DFT results

OH/H-terminated Si(100)-(2×1) (one of each per dimer, all OH on the same side of the dimer row), band of the bend of OH bonded to Si (2 modes per cell) at the reacting site before the step O-H* + MoO2Cl2 → O-MoO2Cl* + HCl, slab model with a cell area of 1.2 nm² by GGA-PBEsol -> intensity-weighted ⟨ν̃_harm⟩ 867 1/cm